formula, system, method, remark, transition level above valence band of amorphous InGaZnO4 (0/-1) [eV], transition level above valence band of amorphous InGaZnO4 (-1/-2) [eV]
Zn on Si's site near the interface of amorphous SiO2 on amorphous InGaZnO4 (model 2), "1.6 Å into the amorphous SiO2 from interface 2, at a site bonded to 4 O", HISS, one site in one model; a metastable level in HSE06; includes a wider rearrangement of the stack; not converged with the cell's size; the same calculation in HSE06 missed its lab check, 1.86, 1.52